gaseous ZnEt(OiPr), name: ethyl(isopropoxo)zinc | G0W0@ωB97X-D3(BJ)//ωB97X-D3(BJ) | binding energy of occupied level 1 (counted from the highest, with levels of like energy grouped) 9.5 eV
ZrO2 in the tetragonal P42/nmc phase with 3.12% silicon and 3.12% cerium substitution on the cation sublattice, stress-free, Zr30SiCeO64 SQS supercell, one configuration | LDA (remark: not checked against measurements) | mean optical permittivity 5.63
lanthanum interstitial in amorphous SnO2, net charge +3, mean of the cells | r2SCAN (remark: not checked against measurements; a learned potential made the glass) | barrier to migrate 10 Å from its lowest site 4.98 eV
bare hexagonal La2O3(0001), surface O atom (bonded to La, and to C of the adsorbate; 1.8 Å above the adsorbate-free surface's top heavy atom) beside intact adsorbed Mo(CO)6, coverage 0.83 per nm² | r²SCAN ΔSCF on r²SCAN+rVV10 geometries (remark: its lab check passed, but had no case like this; a bond of the surface opens; a little less sure, as it converged slowly) | core-level O 1s binding energy (from the vacuum level of the adsorbate-free surface, calibrated to one measured line) 535.35 eV
Pb2ZrTiO6 in R3m, Cr on Pb's site, on the 3a site with 9 O neighbours at a mean 2.77 Å | G0W0@r²SCAN + r²SCAN relaxation energies (remark: a lower state may be missing; less sure for a partly filled d or f shell; the host's gap is unsure; not converged with the cell's size; not checked against measurements) | transition level above valence band (+4/+3) 0.43 eV
gas-phase dissociative ionization e⁻ + NbCl5(OMe2) → NbCl4(OMe2)⁺ + Cl + 2 e⁻ | PBE0-D3(BJ)//ωB97X-D3(BJ) (remark: not checked against measurements) | thermochemical threshold energy at 0 K 10.13 eV
tantalum carbide in Fm-3m, point defect Sb_C | optB86b-vdW on r²SCAN geometries (remark: not checked against measurements; may not be converged with the cell's size) | solution energy (against bulk Sb and diamond) 8.22 eV
a bilayer of H-WSTe (S-W-Te from the bottom) in AbA BcB stacking, sites lettered from the bottom, anions in capitals | r²SCAN+rVV10 (remark: not checked against measurements; rough, as the gap is nearly or fully closed) | electrostatic potential step (vacuum above minus below) 2682.8 mV | electron transfer from the lower layer to the upper 7.52 ×10¹² cm⁻²
isolated Mo adatom on Ag(111) under 1.5% biaxial compressive strain | transition-state theory on PBEsol with r²SCAN+rVV10's prefactor (remark: not checked against measurements; only a scale, as the barrier is under 3 kT) | rate per path of hopping in the easiest direction (25 °C) 3.1e+11 s⁻¹ | rate per path of hopping in the easiest direction (100 °C) 4e+11 s⁻¹ | rate per path of hopping in the easiest direction (250 °C) 5.4e+11 s⁻¹ | rate per path of hopping in the easiest direction (400 °C) 6.4e+11 s⁻¹
amorphous InGaZnO4 of low density (4.75 g/cm³), nearest metal to an H on metal at an O vacancy holding one H (charge -1; with two electrons trapped on metals) | HSE06 on r²SCAN geometries (remark: such values missed their lab check; a learned potential made the glass; most sites may ionize in a larger cell; some sites include a lasting rearrangement of the glass; most sites are probably less stable than at charge +1) | size of the quadrupole coupling C_Q of ⁷¹Ga (mean over 17 sites where that is Ga) 17.4 MHz | size of the quadrupole coupling C_Q of ⁷¹Ga (lowest of 17 sites where that is Ga) 8.1 MHz | size of the quadrupole coupling C_Q of ⁷¹Ga (highest of 17 sites where that is Ga) 31.3 MHz | scatter (1σ) of the size of the quadrupole coupling C_Q of ⁷¹Ga (over 17 sites where that is Ga) 7.2 MHz
4H-SiC (space group P6₃mc) in which S replaces 6.25% of the C atoms (3.0×10²¹ cm⁻³), uncharged dopants in a regular array, each on a hexagonal site next to 4 silicon atoms, r2SCAN lattice as before doping, 3m symmetry at the dopant, SOC ignored | HSE06 on r²SCAN geometries (remark: not checked against measurements; the structure may be peculiar to so small a cell; another form is close in energy, and other methods may prefer it; the conduction band edge is ill-defined) | shift on doping of the fourth-lowest level into which the conduction band edge splits 0.316 eV | spectral weight of the fourth-lowest level into which the conduction band edge splits 25 %
gaseous SiMe3(nBu), name: butyltrimethylsilane | binary-encounter-Bethe (BEB) theory on Hartree-Fock orbitals with an ωB97M-V threshold (remark: this method missed its lab check) | peak total electron-impact ionization cross section 22.6 Å²
a-In–Ga–Zn–O with cation ratio In:Ga:Zn = 2:1:3, In atom (bonded to 5 O; 3.81 Å from the defect) at interstitial H (charge -1; as H on metal; nearest metals Zn at 1.6 Å, In at 1.9 Å, In at 3.1 Å, In at 3.3 Å and Zn at 3.5 Å) | r2SCAN (remark: not checked against measurements; a learned potential made the glass; usually not the lowest form at this charge; without the cell's charged background, about 0.2 eV higher per unit of positive charge; with the core hole its sign may differ) | initial-state In 1s binding-energy shift (relative to its element's mean in the defect-free film) -0.02 eV | initial-state In 1s binding-energy shift (relative to the same atom without the defect) -0.26 eV
a-In–Ga–Zn–O with cation ratio In:Ga:Zn = 1:2:1, Zn atom (neighbours O at 2.01, 2.02, 2.03 and 2.07 Å; nearest metal Ga at 2.73 Å; 2.53 Å from the defect) at an O vacancy holding one H (charge 0; as H on metal; the missing O was bonded to 2 Ga and 1 Zn; nearest metals Ga at 1.7 Å, Ga at 1.9 Å, Zn at 2.6 Å, Ga at 3.0 Å and Ga at 3.2 Å) | r2SCAN (remark: not checked against measurements; a learned potential made the glass; it may ionize in a larger cell; the isotropic part lacks core polarization; this form is never the stable one in HSE06) | isotropic ⁶⁷Zn hyperfine coupling 88.0 MHz | principal ⁶⁷Zn hyperfine value (smallest in size) 81.0 MHz | principal ⁶⁷Zn hyperfine value (middle in size) 84.0 MHz | principal ⁶⁷Zn hyperfine value (largest in size) 99.0 MHz
the aqueous cleavage of the Si-N bond of Si(NH2)F2-N(SiH3)2 (a cluster model of silicon nitride) by H2PO4⁻, 3 further explicit waters, etchant at 1 mol/L, associative path | ωB97M-V/SMD//B3LYP-D4 (remark: this method missed its lab check; no saddle was found, so a constrained structure stands in for it) | Gibbs energy of the first transition state relative to the separated reactants (Si-O forms, 25 °C) 30.0 kJ/mol
P substituting for Si at the Σ3 (112)[1-10] symmetric tilt grain boundary in fluorite CoSi2, 0.96 solute atoms per nm² | PBEsol (remark: not checked against measurements; the solute's site lies off the boundary plane) | segregation energy from the same sort of site in bulk CoSi2 (negative if bound) (most stable site) -0.05 eV
Si_i point defect near the SiO2-on-Si3N4 interface, 6.6 Å into amorphous Si3N4 from interface 2, bonded to 4 N at charge +4 and to 1 H + 2 N + 1 Si at charge -2 | TASK (remark: one site in one model; a metastable level in HSE06; includes a wider rearrangement of the stack; the defect moves or rebonds away from this site; not converged with the cell's size; its depth differs with its charge; the same calculation in HSE06 missed its lab check) | transition level above valence band of amorphous Si3N4 (0/-1) 2.90 eV | transition level above valence band of amorphous Si3N4 (-1/-2) 2.38 eV
single O adatom on one-layer MoTe2 | transition-state theory on HSE06//r²SCAN+rVV10 with r²SCAN+rVV10's prefactor (remark: the same calculation in r2SCAN+rVV10 missed its lab check on barriers) | rate per path of hopping in the easiest direction (25 °C) 9.7e-06 s⁻¹ | rate per path of hopping in the easiest direction (100 °C) 0.032 s⁻¹ | rate per path of hopping in the easiest direction (250 °C) 340 s⁻¹ | rate per path of hopping in the easiest direction (400 °C) 59000 s⁻¹
diffusion of the interstitial H along the (114)[1-10] symmetric tilt grain boundary in C11b MoSi2 | PBEsol (remark: not checked against measurements) | migration barrier (along [1-10]) 0.85 eV | migration barrier (along [22-1]) 1.23 eV | migration barrier in the easiest direction minus the bulk's 0.43 eV | migration barrier in the easiest direction minus the bulk's, plus the segregation energy -0.43 eV
amorphous In-Zn oxide (In:Zn = 1:3), O atom (bonded to 2 In and 2 Zn; 2.19 Å from the defect) at an O vacancy (charge +2; the missing O was bonded to 1 In and 4 Zn; nearest metals Zn at 2.0 Å, Zn at 2.1 Å, Zn at 2.3 Å, In at 2.4 Å and Zn at 3.0 Å) | LAK on r²SCAN geometries (remark: such values missed their lab check; a learned potential made the glass; includes a lasting rearrangement of the glass) | quadrupole coupling C_Q of ¹⁷O 1.36 MHz
rock-salt magnesium oxide, point defect Hg_Mg, spin-polarized, total moment 2 μB at charge state +2 and 1 μB at charge state +1 | HSE06 | mass-weighted displacement ΔQ between the charge states (+2/+1) 1.20 amu^½ Å | largest displacement of an atom between the charge states (+2/+1) 0.14 Å
cyclopentadienyl tris(dimethylamino)hafnium on the clean Cu(100) surface, molecular adsorption, coverage 0.99 nm⁻² | r²SCAN+rVV10 | deformation energy of the surface 0.52 eV | deformation energy of the adsorbate 1.36 eV | interaction energy of the deformed adsorbate and surface -3.46 eV | nonlocal dispersion term of the adsorption energy -1.24 eV
bare GaAs(110), surface As atom (bonded to Ga, and to N of the adsorbate; 0.1 Å above the adsorbate-free surface's top heavy atom) beside reacted NF3 (split into FN (on As and Ga) and 2 × F (on Ga)), coverage 0.74 per nm² | r²SCAN+rVV10 (remark: other products may be lower) | bond length As-Ga 2.49 Å | bond length As-N (to the adsorbate) 1.77 Å
a-In–Ga–Zn–O with cation ratio In:Ga:Zn = 3:1:1, In atom (bonded to 6 O; 3.62 Å from the defect) at an O vacancy with one H 2.8 Å away (charge -1; as H on metal; the missing O was bonded to 3 In and 1 Ga; the metals nearest to the vacant site are Ga at 1.4 Å, In at 2.0 Å, In at 2.5 Å, In at 3.6 Å and Ga at 3.9 Å) | LAK on r²SCAN geometries (remark: such values missed their lab check, which had only other elements; a learned potential made the glass; metals trap two of the electrons, and in HSE06 such forms are almost never as stable as charge +1) | quadrupole coupling C_Q of ¹¹⁵In -108 MHz